First-principles data

Crystal  System  Method  Remark  Log10 of the net rate per site in s⁻¹, ignoring competing reactions (150 °C)  Log10 of the net rate per site in s⁻¹, ignoring competing reactions (250 °C)  Log10 of the net rate per site in s⁻¹, ignoring competing reactions (350 °C)
amorphous SiO₂ surface bearing 4.1 OH groups per nm²  reaction [C2H3O2]* + Ru(tmm)(CO)3 → [C2H3O2]Ru(tmm)(CO)2* + CO (Ru(tmm)(CO)3 = tricarbonyl(trimethylenemethane)ruthenium) at a full inhibitor layer of acetic acid (bound by AcOH + OH* → C2H3O2* + H2O; 3.4 per nm²), 1.45 nm² surface unit cell, gas-phase pressure of 10 Pa  transition-state theory on HSE06-D3(BJ)//r²SCAN+rVV10  not checked against measurements; an unconfirmed saddle; one patch of a glass that a learned potential made; the slab has a lower form; with estimated vibrations  -16.8  -14.0  -12.0